We ran DFT-PBEsol on Ti8CN [Fm-3m] and found that its density of states within about 0.2 eV of the Fermi level is 1.220 states/eV per atom.
We ran MS-B86bl on AlCo3Hf2 [R-3m] and found that its density of states within about 0.2 eV of the Fermi level is 0.714 states/eV per atom.
When full-Heusler SnPd2Hf ((001)-plane biaxial strain: -1.6%) is calculated with DFT (LDA), the density of states within about 0.2 eV of the Fermi level is 0.393 states/eV per atom, the mean Fermi velocity is 5.140 10⁵ m/s, the energy relative to the unstrained cell is -1.260 meV/atom and the mean in-plane stress, positive in tension is 0.608 GPa.
When Cu5Sr [F-43m] (in the unit cell of SrAu5) is calculated with DFT-r2SCAN, the density of states within about 0.2 eV of the Fermi level is 0.474 states/eV per atom.
When hexagonal close-packed Lu (+3% equibiaxial strain in (11-20), other strain components zero) is calculated with rev-vdW-DF2, the density of states within about 0.2 eV of the Fermi level is 1.790 states/eV per atom, the mean Fermi velocity is 2.792 10⁵ m/s, the energy relative to the unstrained cell is 14.41 meV/atom and the mean in-plane stress, positive in tension is 3.264 GPa.
We ran N12 on GaScMg [P63/mmc] and found that its density of states within about 0.2 eV of the Fermi level is 0.269 states/eV per atom.
We ran DFT-HSE06 on ZnTi3C [P63/mmc] and found that its density of states within about 0.2 eV of the Fermi level is 0.490 states/eV per atom.
When Au4Ti [I4/mmm] is calculated with optB86b-vdW, the density of states within about 0.2 eV of the Fermi level is 0.511 states/eV per atom.
We ran r²SCAN+SOC on Pt4Pd3Si [I4/mmm] (+2.25% shear strain between [110] and [001]) and found that its density of states within about 0.2 eV of the Fermi level is 0.901 states/eV per atom.
We ran DFT (LDA) on CoCuIn3 [P3m1] (+2% biaxial strain in the (11-20) plane) and found that its density of states within about 0.2 eV of the Fermi level is 0.395 states/eV per atom.
When ZnLaAs [P63/mmc] is calculated with HISS, the density of states within about 0.2 eV of the Fermi level is 0.117 states/eV per atom, the shear modulus (Hill average) is 52.78 GPa, the Young's modulus (Hill average) is 129.3 GPa, the elastic constant C11 is 152.1 GPa, the elastic constant C12 is 52.18 GPa and the elastic constant C13 is 49.64 GPa.
When Pt2LuSi2 [I4/mmm] is calculated with OFR2, the density of states within about 0.2 eV of the Fermi level is 0.565 states/eV per atom.